- copper (Fm-3m, cubic), substitutional In-Pd pair (both on Cu sites), supercell, N$_{sites}$ = 108: DFT (r2SCAN) (remark: not checked against measurements; only an order of magnitude, with no vibrational entropy) common logarithm of the equilibrium pair formation constant at 100 °C (pairs over the product of unbound solutes, each normalised per host atom, at infinite dilution) 2.4, common logarithm of the equilibrium pair formation constant at 400 °C (pairs over the product of unbound solutes, each normalised per host atom, at infinite dilution) 2.0